Simulation summary

Co<sub>3</sub>Ni<sub>2</sub>Cu<sub>2</sub> (R3m), external pressure of 6 GPa | GGA-PBEsol | volume: 10.3 Å³/atom
KRbU<sub>2</sub>O<sub>6</sub> (Fm-3m) | GGA-PBEsol | net magnetic moment: 0.20 μB/atom
Cu2HgSiSeTe3 (Cm) | HSE03 | theoretical band gap: 0.55 eV
MgCd<sub>2</sub>ZnTe<sub>4</sub> (Pmm2) | PET-OMAD-S (machine-learned potential) | formation energy: -0.49 eV/atom
A15 V<sub>3</sub>Au (Pm-3n), uniaxial [001] strain of +0.5% | MS-PBEl | density of states within about 0.2 eV of the Fermi level: 1.576 states/eV per atom | energy relative to the unstrained cell: 0.306 meV/atom | uniaxial stress, positive in tension: 1.263 GPa
SrCaTeO<sub>5</sub> (Cm) | SevenNet-l3i5 (machine-learned potential) | lowest optical phonon at the zone centre (negative if imaginary): 105.7 cm⁻¹
Hf4GaO8 (F-43m), -1% biaxial strain in the (001) plane | r2SCAN+SOC | density of states within about 0.4 eV of the Fermi level: 0.225 states/eV per atom | energy relative to the unstrained cell: 1.121 meV/atom | mean in-plane stress, positive in tension: -1.093 GPa
monoclinic InGaAl3O8 (indium gallium aluminum oxide) (#8) | r²SCAN (remark: doubtful: the average over energy may be far from the value at the Fermi level itself, and can even change the other way) | density of states within about 0.4 eV of the Fermi level: 0.414 states/eV per atom
RuAl<sub>3</sub>Co<sub>2</sub> (P3m1) | GGA-PBEsol | net magnetic moment: 0.51 μB/atom
Ru<sub>3</sub>PtAl<sub>4</sub> (Pmmm) | GGA-PBEsol | lowest optical phonon at the zone centre (negative if imaginary): 101.8 cm⁻¹
LiAlSiGeO<sub>6</sub> (P2), ε<sub>biax</sub> = +1% in the (010) plane | evGW0@r2SCAN | theoretical smallest direct gap: 8.111 eV
LaAgTiO<sub>4</sub> (P4/nmm), external pressure of 6 GPa | r²SCAN | theoretical band gap: 2.05 eV